Crystal & Symmetry & Method & Remark & Result \\
\hline
Mn2Au3Sb3 & P63cm & r2SCAN+rVV10 & - & formation energy per atom -0.08 eV per atom \\
CoGa2Se3 & P3m1 & r2SCAN+rVV10 & - & maximum on-site magnetic moment 2.03 μB; J_s 0.00 T; energy of the lowest non-ferromagnetic order relative to the ferromagnetic state -108 meV per magnetic atom \\
SrCaNd2Co4 & P3m1 & DFT (r2SCAN) & 4f moments left out & maximum on-site magnetic moment 1.61 μB; J_s 0.00 T; Fermi-level spin polarization magnitude 6 %; energy of the lowest non-ferromagnetic order relative to the ferromagnetic state -27 meV per magnetic atom \\
GeV3OS4 & P-1 & r2SCAN+rVV10 & - & magnetic moment per atom 0.00 Bohr magnetons per atom \\
rhombohedral InSbTeZn & R-3m & r2SCAN+rVV10 & - & incompressibility 40 GPa \\
Sc2Ir5SiB2 & P4/mbm & DFT (r2SCAN) & - & ρ_calc 13.94 g/cm3; E_compound − E_competing phases -24 meV per atom; atomization energy per atom 7.00 eV per atom; density of states at the Fermi energy 0.24 per eV per atom \\
rhombohedral CuLi6N3Ni2 & R-3 & r2SCAN+DMFT at 600 K with a fixed double counting, paramagnetic & - & paramagnetic DMFT band gap 0.0 eV \\
tetragonal AlCr8Cu2GdS16 & P-4m2 & DFT (r2SCAN) & - & V/N 18.3 Å³/atom \\
monoclinic Gd2O3 & - & DFT (r2SCAN) & - & maximum on-site magnetic moment 6.85 μB; J_s 0.00 T; energy of the lowest non-ferromagnetic order relative to the ferromagnetic state -4.9 meV per magnetic atom \\
hexagonal BaCaSi & P-62m & r2SCAN+rVV10 & - & V/N 32.7 Å³/atom \\
LaVMn2 & P-3m1 & DFT (r2SCAN) & - & V/N 21.4 Å³/atom \\
hexagonal InO3Ti & P6_3/mmc & r2SCAN+U & the magnetic order is undecided & maximum on-site magnetic moment 0.30 μB; J_s 0.09 T; Fermi-level spin polarization magnitude 49 %; energy of the lowest non-ferromagnetic order relative to the ferromagnetic state 3 meV per magnetic atom \\
orthorhombic Fe2S3 & Cmc2_1 & r2SCAN+rVV10 & - & magnetic moment per atom 0.00 Bohr magnetons per atom \\
Ga2SiTe5 & Pmmn & r2SCAN+rVV10 & - & ρ_calc 5.16 g/cm3; E_compound − E_competing phases 33 meV per atom; atomization energy per atom 3.16 eV per atom \\
PbMnZrO5 & R-3 & r2SCAN+U+rVV10 & - & V/N 12.2 Å³/atom \\
hexagonal GeMn3Zr2(10-11) surface & P6_3/mmc & DFT (r2SCAN) & - & surface energy per unit area 1.90 J/m2 \\
TiAlAs2 & P3m1 & r2SCAN+rVV10 & - & ρ_calc 4.70 g/cm3; E_compound − E_competing phases 74 meV per atom; atomization energy per atom 4.47 eV per atom; density of states at the Fermi energy 0.31 per eV per atom \\
ZnSiO3 & P212121 & DFT (r2SCAN) & - & calculated E_g (direct) 3.83 eV \\
tetragonal Cu3Ge2Y & I4/mmm & DFT (r2SCAN) & - & formation energy per atom -0.45 eV per atom \\
orthorhombic CrCu2Fe3O8(100) surface & P222_1 & DFT (r2SCAN) & may be polar & surface energy per unit area 1.56 J/m2 \\
rhombohedral GePtRh3Zn3 & R3m & DFT (r2SCAN) & - & V/N 13.5 Å³/atom \\
monoclinic BiLaS3 & P2_1/m & r2SCAN+rVV10 & - & magnetic moment per atom 0.00 Bohr magnetons per atom \\
orthorhombic CuFr4GaTe4 & I222 & r2SCAN+rVV10 & - & V/N 43.1 Å³/atom \\
AgScS2 & P3m1 & AFQMC on cohesion (against r2SCAN) & - & AFQMC correction to E_coh -0.02 eV per atom \\